Calculations on a (100) thin film of Pt5 Rh1 (about 10 Å thick, with Ni for the outermost Pt) with DFT (PBEsol) yield a net magnetic moment μ of 0.52 μB per atom.
With PBEsol+D3(BJ), we obtain for ordered CdS<sub>0.6</sub>Se<sub>0.4</sub> (Imm2, #44) (remark: doubtful: it includes the strain energy of another functional's geometry) a formation energy per atom of -0.56 eV atom⁻¹.
Calculations on a Pb-on-Bi substitution (PbBi) (6-fold site) in Bi2 Mn1 Te4 (P-1, #2) (1 in 8) with DFT (PBEsol) (remark: not the ground state) yield a calculated energy of the lowest unoccupied state relative to the highest occupied state of 0.000 eV.
Calculations on Ni2 Y3 Zn1 (P4/mmm, #123) with DFT-LDA yield a density of electronic states g(E) within roughly 0.4 eV on either side of the Fermi level of 0.721 states/eV per atom.
With HSE06+D3(BJ), we obtain for a Nb-on-Ta substitution (NbTa) in Pd1 Se6 Ta2 (C2/m, #12) (1 in 6) a density of electronic states g(E) within roughly 0.4 eV on either side of the Fermi level of 0.112 states/eV per atom.
With hybrid DFT (HSE06), we obtain for an Au1 Ge1 Zr4(101) slab (P4/mcc, #124) (8.4 Å film) (remark: doubtful: it includes the strain energy of another functional's geometry) a surface energy σ of 1.72 J/m².
With rVV10, we obtain for a neutral Ca antisite on the Mg site (CaMg) in Ca2 Mg6 Y1 (P6/mmm, #191) (27-atom cell) a density of electronic states g(E) within roughly 0.4 eV on either side of the Fermi level of 0.873 states/eV per atom.
Calculations on Cr substituting for Se (site 2 of 2) in gamma-InSe (R3m) (1 in 14) with HSE06+D3(BJ) yield a calculated max. energy gap near E<sub>F</sub> of 0.481 eV, a calculated energy of the lowest unoccupied state relative to the highest occupied state of 0.000 eV, a net spin magnetisation per cell of 4 μ_B and a largest atomic spin magnetic moment of 4.074 μ_B. Experiment gives undoped InSe (γ, R3m) a band gap of 1.26 eV (single crystal, 300 K, direct).
With rev-vdW-DF2, we obtain for an As1 Au1 Te1(010) slab (P-1, #2) (10.7 Å film) (remark: doubtful: it includes the strain energy of another functional's geometry) a surface energy σ of 0.27 J/m².
With DFT-LDA, we obtain for Co3 Fe5 (Im-3m, #229) an average volume per atom of 10.6 A^3/atom.
Calculations on a Zr-on-Ca substitution (ZrCa) in C2 Ca1 Co1 Fe1 (I-4m2, #119) (1 in 5) with DFT (PBEsol) yield a density of electronic states g(E) within roughly 0.4 eV on either side of the Fermi level of 0.425 states/eV per atom.
Calculations on Au1 Hf2 Ta1 (P4/mmm, #123) with WC yield a density of electronic states g(E) within roughly 0.2 eV on either side of the Fermi level of 0.861 states/eV per atom and an average band velocity magnitude at E<sub>F</sub> of 3.995 10⁵ m/s.
With BEEF-vdW, we obtain for N substituting for O (site 1 of 3) in Ca2Co3O8 (C2/m) (1 in 16) a density of electronic states g(E) within roughly 0.4 eV on either side of the Fermi level of 0.482 states/eV per atom, a spin polarization P close to the Fermi level of -61.94 %, a net spin magnetisation per cell of 6.986 μ_B and a largest atomic spin magnetic moment of 0.846 μ_B.
With DFT (PBEsol), we obtain for Cr4 Mo1 (I4/m, #87) a density of electronic states g(E) within roughly 0.2 eV on either side of the Fermi level of 0.729 states/eV per atom, a polycrystalline shear modulus in the Voigt-Reuss-Hill approximation of 120.6 GPa, a polycrystalline Young's modulus (Hill) of 315.8 GPa, a C11 of 455.7 GPa, a C12 of 212.5 GPa and a C13 of 162.6 GPa.
Calculations on Ti2Co3Al (Cmmm) with vdW-DF-C09 yield a density of electronic states g(E) within roughly 0.4 eV on either side of the Fermi level of 0.873 states/eV per atom, a spin polarization P close to the Fermi level of 11.06 % and a largest atomic spin magnetic moment of 0.528 μ_B.
With DFT (r2SCAN), we obtain for a Cd-on-Hg substitution (CdHg) (site 3 of 5) in Hg5 Te6 Zn1 (P3m1, #156) (1 in 15) a ΔE<sub>sub</sub> of -0.70 eV.
Calculations on the (100) surface of Nb2MoGa2 (P4/mbm) (10.1 Å film) with r2SCAN+SOC yield an E<sub>vac</sub> − E<sub>F</sub> of 4.29 eV.
Calculations on F9 H3 La4 (Cm, #8) with DFT (PBEsol) (remark: doubtful) yield a directional harmonic mean hole mass ⟨1/m<sub>h</sub>*⟩⁻¹ of 4.611 m₀.
With r2SCAN+D3(BJ), we obtain for ordered As<sub>2</sub>Te<sub>0.5</sub>S<sub>2.5</sub> (Cm, #8) a mean Te–neighbor distance (3 nearest neighbors) of 2.734 Å and a mean S–neighbor distance (3 nearest neighbors) of 2.511 Å.
Calculations on Cu2 Ga1 Ti3 (P4/mmm, #123) with PET-MAD-S 1.6 (machine-learned potential) yield an average volume per atom of 14.4 A^3/atom.
Calculations on an As4 Ga3 In2 P1(100) slab (Imm2, #44) (8.2 Å film) with hybrid DFT (HSE06) yield a calculated lowest direct band-gap energy E<sub>dir</sub> of 1.664 eV.
With DFT (r2SCAN), we obtain for an Ag1 Mg1 Pt1 Zr1(110) slab (F-43m, #216) (7.0 Å film) an average nearest-neighbor distance ⟨d<sub>NN</sub>⟩ of 2.742 Å, a film thickness t from the outermost nuclear positions of 5.026 Å and a minimum interatomic distance of 2.614 Å.
Calculations on an ordered PbS<sub>0.2</sub>Te<sub>0.8</sub>(11-20) slab (R-3m, #166) (9.0 Å film) with HSEsol yield an EA of 3.61 eV.
With vdW-DF3-opt2, we obtain for ordered Ta<sub>1.25</sub>Nb<sub>0.75</sub>C (Cm, #8) a density of electronic states g(E) within roughly 0.4 eV on either side of the Fermi level of 0.369 states/eV per atom.
With Stillinger-Weber (force field), we obtain for Cd4 Hg1 S1 Se3 Te1 (Pm, #6) a polycrystalline shear modulus in the Voigt-Reuss-Hill approximation of 26.84 GPa, a polycrystalline Young's modulus (Hill) of 68.64 GPa, a largest normal-mode wavenumber at the simulation cell's Brillouin-zone center of 354.8 cm⁻¹, a ΔH<sub>mix</sub> relative to Cd<sub>4</sub>HgS<sub>2</sub>Se<sub>3</sub> (R3m) and Cd<sub>4</sub>HgTe<sub>2</sub>Se<sub>3</sub> (R3m) of 2.281 meV atom⁻¹, a Poisson's ratio (Voigt–Reuss–Hill average) of 0.279 and a longitudinal wave speed c<sub>L</sub> in a polycrystal of 3.777 km s⁻¹.
With DFT (r2SCAN), we obtain for a Bi2 La1 Y1(11-20) slab (R-3m, #166) (9.1 Å film) (remark: doubtful: the gap is so narrow that the bands may be crossed or inverted) a calculated lowest direct band-gap energy E<sub>dir</sub> of 0.391 eV.
Calculations on a neutral S-on-Se antisite (site 2 of 5) in TaSn2SSe5 (P3m1) (36-atom cell, from the pure elements) with r2SCAN+D3(BJ) yield a formation enthalpy of -0.29 eV.
Calculations on Al3 Ga1 S2 Se2 (Cm, #8) with PET-MAD-S 1.6+D3(BJ) (machine-learned potential) yield a polycrystalline shear modulus in the Voigt-Reuss-Hill approximation of 15.18 GPa, a polycrystalline Young's modulus (Hill) of 37.69 GPa, a largest normal-mode wavenumber at the simulation cell's Brillouin-zone center of 480.1 cm⁻¹ and a Poisson's ratio (Voigt–Reuss–Hill average) of 0.242.
With r2SCAN+rVV10, we obtain for a Ca2 Ni2 Zn1(100) slab (Immm, #71) (6.1 Å film) a surface energy σ of 1.18 J/m².
Calculations on a two-dimensional (2D) nanosheet of In1 S3 Sb1 (C2/m, #12) (2 layers) with DFT-LDA yield an EA of 4.83 eV.
Calculations on a two-dimensional (2D) nanosheet of S2 Se4 Sn3 (C2/m, #12) (1 layer) with DFT-LDA yield a cleaving energy of 0.21 J/m².
Calculations on Mo1 S2 Se2 W1 (P2/m, #10) with DFT-LDA (remark: doubtful) yield an electron band mass of 0.65 m₀.